crystal  case  method  remark  axial hyperfine parameter b of ⁹¹Zr (defined by A∥ = a + 2b) [MHz]
monoclinic O2Zr  titanium–fluorine complex (Ti_Zr–F_i), charge -2, spin 1/2, about C1 symmetry, nucleus: Zr with 7 O at 2.08 to 2.25 Å, 3.39 Å from the atom with the most spin  DD-PBE0 on HSE06 geometries  hardly checked against measurements for such a metal; the isotropic part lacks core polarization  0.29